Computed values

According to r2SCAN on HSE06 geometries, the (Ca(Hf) + Cu(i)) complex in baddeleyite-type HfO2 (charge +2, spin 1/2, about C1 symmetry, nucleus: Cu with 4 O at 1.80 to 1.83 Å, 1 Ca at 2.56 Å and 1 Hf at 2.60 Å, part of the defect, 3.86 Å from the atom with the most spin) has a local spin population from Voronoi analysis of 0.001 electrons.